First-principles data

Crystal; Symmetry; Method; Result
BaRhF5; P212121; r2SCAN meta-GGA; "number of electrons in occupied 5p states per Ba atom 6.0; Ba 5p-band center vs. VBM (occupied states) -10.95 eV; number of electrons in occupied 4d states per Rh atom 7.1; Rh 4d-band center vs. VBM (occupied states) -1.93 eV; number of electrons in occupied 2p states per F atom 5.6; F 2p-band center vs. VBM (occupied states) -4.23 eV"
orthorhombic Hf₂Rh₃Pd₃; #47; r2SCAN meta-GGA; atomic volume 15 Å^3/atom